* α-cristobalite SiO2(101) surface with 4.9 single silanol groups per nm², C atom (in C4H11N2, which has no bond to the surface; bonded to 3 H and N; one of 2 alike) of reacted N,N'-dimethylacetamidine (turned into C4H11N2 (with H from the slab, with no bond to the surface)), surface concentration Γ = 0.61 nm⁻²: r²SCAN ΔSCF on r²SCAN+rVV10 geometries (remark: not checked against measurements; other products may be lower) core-level C 1s binding-energy shift (relative to C bonded to 3 H and N in gaseous HMe-amd, 1.45 Å from its heavy neighbour) 0.61 eV, initial-state part of the C 1s shift (relative to C bonded to 3 H and N in gaseous HMe-amd, 1.45 Å from its heavy neighbour) 1.41 eV, final-state (screening) part of the C 1s shift (relative to C bonded to 3 H and N in gaseous HMe-amd, 1.45 Å from its heavy neighbour) -0.80 eV